First-principles data

We ran r2SCAN+rVV10 on BaSr₃Zn₄Sn₁₉ (R3c, #161) and found that its rigidity modulus is 19 GPa and its Young's modulus E is 48 GPa.
When Cu₂SiS₃ (Cmc2₁, #36) is calculated with Boltzmann equation in r2SCAN, the proportion of κ_L due to wave-like phonon tunnelling at 300 K (Boltzmann equation, r2SCAN) is 1.91 %, the κ_ph anisotropy ratio (max/min, 300 K, r2SCAN-BTE) is 1.09, the lattice thermal conductivity along the least conductive direction at 300 K (BTE, r2SCAN) is 5.81 W/mK, the average relative linewidth ⟨Γ/ω⟩ at 300 K from the r2SCAN phonon Boltzmann equation is 2.98 % and the lattice thermal conductivity (κ_xx + κ_yy + κ_zz)/3 at 300 K in r2SCAN is 6 W/mK. Experimentally, Cu2SiS3 (Cmc21) has a thermal conductivity of 2.3 W/(m K) (high-temperature form, 300 K).
We ran r2SCAN, from the Fermi surface on TlTe₂ (P-3m1, #164) and found that its mean plasma frequency is 7.23 eV.
When Ti₂Ru₄BeSi (I4₁/amd, #141) is calculated with r2SCAN, the pressure coefficient dν/dP of the highest optical mode at Γ is 3.41 cm⁻¹ per GPa, the −∂ln ω/∂ln V of the highest-frequency phonon at Γ is 2.17, the pressure-induced shift rate of the highest-frequency Raman peak is 3.26 cm⁻¹ per GPa, the lowest Grüneisen coefficient of Brillouin-zone-centre vibrations with frequencies exceeding 50 cm⁻¹ is 1.31, the hydrostatic bulk modulus is 241 GPa and the maximum zone-center phonon frequency without the nonanalytic correction is 378 cm⁻¹.
We ran r2SCAN on In₃GaN₄ (I-42m, #121) and found that its ΔH_f is -0.2 eV atom⁻¹.
When Cs2Cu2Mo3O12 (P212121) is calculated with r2SCAN+U, the bulk modulus B is 33 GPa.
When Ba₂NbO₄ (I4/mmm, #139) is calculated with r2SCAN, the maximum on-site magnetic moment is 0.26 μ_B, the μ_0M_s is 0.00 T, the modulus of the electron spin polarization P(E_F) is 0.00 % and the energy of the lowest non-ferromagnetic order relative to the ferromagnetic state is -10 meV per magnetic atom.
We ran r2SCAN on C14 SrMg₂ and found that its TDDFT reflectance at 58.4 nm is 0.30 %, its TDDFT reflectance at 30.4 nm is 0.15 %, its 1/α at 58.4 nm (TDDFT) is 42.5 nm and its 1/α at 30.4 nm (TDDFT) is 74.4 nm.